Computed values

Within r2SCAN+rVV10, Ge1 Na2 Se3 [P2_1/c] is found to have an E_f of -0.89 eV atom⁻¹.
Within at 0 K, r2SCAN, rhombohedral BaTiO3 [R3m] is found to have a maximum clamped Pockels coefficient r^S of 26.95 pm/V, a largest product of refractive index cubed and clamped Pockels coefficient of 310.6 pm/V and a constant-strain n³r normalised by the permittivity along the field for the most favourable direction of 11.30 pm/V.